Compound & Functional & Result \\
\hline
insertion SnCl4(g) + SiHCl(g) → Sn(SiHCl2)Cl3(g) & ωB97X-D3(BJ) & bond length r(Sn–Cl) (reactant 1, reacting bond) 2.28 Å; MBO of the reacting Sn–Cl bond in reactant 1 1.04; q_Hirshfeld(Sn) in the first reactant 0.56 e \\
metathesis reaction SnH2Cl2 + AlH3 → SnH3Cl + AlH2Cl in the gas phase & ωB97X-D3(BJ) & bond length r(Sn–Cl) (reactant 1, reacting bond) 2.31 Å; MBO of the reacting Sn–Cl bond in reactant 1 0.98; q_Hirshfeld(Sn) in the first reactant 0.52 e; R_Al–H (reacting bond in reactant 2) 1.59 Å; Mayer bond order of the reacting Al-H bond in the second reactant 0.95; Hirshfeld charge on Al in the second reactant 0.49 e \\